crystal & case & functional & remark & result \\
\hline
Co/Si-terminated CoSi2(110) with adsorbed CH2CNCH & - & rev-vdW-DF2 & - & minimum adsorbate–surface C–Si distance 1.90 Å; minimum adsorbate–surface C–Co distance 2.02 Å; minimum adsorbate–surface N–Si distance 1.82 Å; maximum C-H bond length within the adsorbate 1.10 Å; maximum C-N bond length within the adsorbate 1.45 Å; r(C–C) within the adsorbate 1.41 Å \\
CNH on the Si-terminated IrSi(011) surface (axes b < a < c) with a precoverage of 15.3 Si per nm² & 1.57 nm² cell & rev-vdW-DF2 & the surface itself rearranges; an adsorbed state may be short-lived; the layer is metastable & minimum adsorbate–surface C–Si distance 1.84 Å; minimum adsorbate–surface N–Si distance 1.83 Å; d(C–N) in the adsorbate 1.35 Å; d(N–H) in the adsorbate 1.03 Å \\
CH3 on PF3-precovered (4.0 nm⁻²) Si-terminated tetragonal MoSi2(112) & 1.24 nm² cell & rev-vdW-DF2 & the surface itself rearranges; the layer rearranges into a lower form than its reference; an adsorbed state may be short-lived; the layer has a lower arrangement that the search missed; the search may have missed a lower arrangement of the layer & minimum adsorbate–surface C–Si distance 1.90 Å; d(C–H) in the adsorbate 1.10 Å \\
CH3C(CH2)CH3 adsorbed on (112)-oriented, Si-terminated tetragonal WSi2 after prior adsorption of 7.2 N atoms/nm² & 1.24 nm² cell & rev-vdW-DF2 & the surface itself rearranges & minimum adsorbate–surface C–Si distance 1.94 Å; longest intra-adsorbate C-C bond length 1.56 Å \\